Computed values

unimolecular decomposition of RuF4(g) to RuF3(g) and F(g) / PBE0-D3(BJ)//ωB97X-D3(BJ) (remark: not checked against measurements) / bond dissociation energy at 0 K 3.46 eV